Computed values

Ta₃P₅ (No. 63), +3% equibiaxial strain in (010) by TM (remark: doubtful: this method may have relaxed the cell to another structure than the given one) -> electronic density of states near the Fermi level (within about 0.4 eV) 0.409 states/eV per atom, total energy per atom referenced to zero strain 0.627 meV/atom, mean in-plane normal stress in the tension-positive convention 3.311 GPa
SnPb3 (R3m) by LDA -> electronic density of states near the Fermi level (within about 0.4 eV) 0.236 states/eV per atom
MnFeSi8 (Cmmm) by LDA -> electronic density of states near the Fermi level (within about 0.4 eV) 0.485 states/eV per atom, spin polarization near EF -3.16 %, largest single-site spin moment (m_max) 0.209 μB
MgSc₂Ti (No. 65) by r²SCAN -> electronic density of states near the Fermi level (within about 0.4 eV) 1.021 states/eV per atom, highest Γ-point phonon frequency of the simulation cell 262.8 cm⁻¹
TaCrIr₁₀ (No. 12) by r2SCAN+rVV10 -> electronic density of states near the Fermi level (within about 0.4 eV) 0.720 states/eV per atom, spin polarization near EF 13.51 %, largest single-site spin moment (m_max) 2.369 μB
Zr₆CN₅ (No. 155) by HSE06 -> electronic density of states near the Fermi level (within about 0.4 eV) 0.464 states/eV per atom
Ti8Si5C (I-4) by HSE06 -> electronic density of states near the Fermi level (within about 0.4 eV) 0.459 states/eV per atom
ScAgGa (Imm2) by GGA-PBEsol -> electronic density of states near the Fermi level (within about 0.4 eV) 0.586 states/eV per atom, GH 48.42 GPa, isotropic Young's modulus in the Voigt–Reuss–Hill (VRH) scheme 124.3 GPa, isotropic Poisson ratio (VRH) 0.283, polycrystalline longitudinal sound velocity 4.836 km/s, S-wave velocity of the polycrystalline material 2.660 km/s